Computed values

crystal & space group & functional & result \\
\hline
IrLiSn$_{4}$ & #140 & r2SCAN+rVV10 & elongation of the equilibrium shape 1; flatness of the equilibrium shape 1.2; share of the equilibrium shape on its main form of face 20 %; mean surface energy of the equilibrium shape 0.88 J/m²; formation energy of a 5 nm particle -0.172 eV per atom; sphericity of the equilibrium shape 0.96 \\
Th3P4-type As$_{4}$Th$_{3}$ & - & r2SCAN+rVV10 & elongation of the equilibrium shape 1; flatness of the equilibrium shape 1; mean surface energy of the equilibrium shape 1.38 J/m²; formation energy of a 5 nm particle -1.303 eV per atom; sphericity of the equilibrium shape 0.98 \\
CdSe$_{4}$Zn$_{3}$ & #215 & r2SCAN+rVV10 & elongation of the equilibrium shape 1; flatness of the equilibrium shape 1; share of the equilibrium shape on its main form of face 96 %; mean surface energy of the equilibrium shape 0.527 J/m²; formation energy of a 5 nm particle -0.687 eV per atom; sphericity of the equilibrium shape 0.92 \\
cubic antiperovskite AlLa$_{3}$N & - & DFT (r2SCAN) & elongation of the equilibrium shape 1; flatness of the equilibrium shape 1; share of the equilibrium shape on its main form of face 43 %; mean surface energy of the equilibrium shape 0.941 J/m²; formation energy of a 5 nm particle -0.688 eV per atom; sphericity of the equilibrium shape 0.95 \\
GaSb$_{3}$SnZn & #44 & r2SCAN+rVV10 & elongation of the equilibrium shape 1.03; flatness of the equilibrium shape 1.007; share of the equilibrium shape on its main form of face 25 %; mean surface energy of the equilibrium shape 0.65 J/m²; formation energy of a 5 nm particle 0.060 eV per atom; sphericity of the equilibrium shape 0.97 \\
Ba$_{2}$O$_{16}$Zr$_{7}$ & #148 & DFT (r2SCAN) & elongation of the equilibrium shape 1.45; flatness of the equilibrium shape 1; share of the equilibrium shape on its main form of face 88 %; mean surface energy of the equilibrium shape 0.89 J/m²; formation energy of a 5 nm particle -3.542 eV per atom; sphericity of the equilibrium shape 0.822 \\
YMoN3 & C2/c & DFT (r2SCAN) & elongation of the equilibrium shape 1.2; flatness of the equilibrium shape 1.256; share of the equilibrium shape on its main form of face 38 %; mean surface energy of the equilibrium shape 1.32 J/m²; formation energy of a 5 nm particle -0.953 eV per atom; sphericity of the equilibrium shape 0.90 \\
Sr4IrO6 & R-3c & DFT (r2SCAN) & elongation of the equilibrium shape 1.5; flatness of the equilibrium shape 1; share of the equilibrium shape on its main form of face 50 %; mean surface energy of the equilibrium shape 1.05 J/m²; formation energy of a 5 nm particle -2.376 eV per atom; sphericity of the equilibrium shape 0.93 \\
cubic BaNbO$_{3}$ & - & DFT (r2SCAN) & elongation of the equilibrium shape 1; flatness of the equilibrium shape 1; share of the equilibrium shape on its main form of face 41 %; mean surface energy of the equilibrium shape 1.391 J/m²; formation energy of a 5 nm particle -2.967 eV per atom; sphericity of the equilibrium shape 0.96 \\
GeTi$_{3}$ & #86 & DFT (r2SCAN) & elongation of the equilibrium shape 1.05; flatness of the equilibrium shape 1; share of the equilibrium shape on its main form of face 33 %; mean surface energy of the equilibrium shape 1.883 J/m²; formation energy of a 5 nm particle -0.248 eV per atom; sphericity of the equilibrium shape 0.96 \\
Mn2RhSe4 & C2/m & DFT (r2SCAN) & elongation of the equilibrium shape 1.22; flatness of the equilibrium shape 1.73; share of the equilibrium shape on its main form of face 42 %; mean surface energy of the equilibrium shape 0.37 J/m²; formation energy of a 5 nm particle -0.617 eV per atom; sphericity of the equilibrium shape 0.801 \\
CdLi$_{2}$Sn$_{2}$ & #141 & r2SCAN+rVV10 & elongation of the equilibrium shape 1.23; flatness of the equilibrium shape 1; share of the equilibrium shape on its main form of face 38 %; mean surface energy of the equilibrium shape 0.66 J/m²; formation energy of a 5 nm particle -0.177 eV per atom; sphericity of the equilibrium shape 0.95 \\
BiSc$_{3}$Te$_{2}$ & #71 & DFT (r2SCAN) & elongation of the equilibrium shape 1.02; flatness of the equilibrium shape 1.001; mean surface energy of the equilibrium shape 0.38 J/m²; formation energy of a 5 nm particle -1.043 eV per atom; sphericity of the equilibrium shape 0.81 \\
chalcopyrite ZnSnAs2 & I-42d & r2SCAN+rVV10 & elongation of the equilibrium shape 1.06; flatness of the equilibrium shape 1; share of the equilibrium shape on its main form of face 34 %; mean surface energy of the equilibrium shape 0.84 J/m²; formation energy of a 5 nm particle -0.087 eV per atom; sphericity of the equilibrium shape 0.97 \\
Al$_{3}$ReY$_{2}$ & #194 & DFT (r2SCAN) & elongation of the equilibrium shape 1.34; flatness of the equilibrium shape 1; share of the equilibrium shape on its main form of face 35 %; mean surface energy of the equilibrium shape 1.58 J/m²; formation energy of a 5 nm particle -0.266 eV per atom; sphericity of the equilibrium shape 0.96 \\
Ga4TiO8 & C2/m & DFT (r2SCAN) & elongation of the equilibrium shape 1.04; flatness of the equilibrium shape 1.4; share of the equilibrium shape on its main form of face 35 %; mean surface energy of the equilibrium shape 1.17 J/m²; formation energy of a 5 nm particle -2.257 eV per atom; sphericity of the equilibrium shape 0.888 \\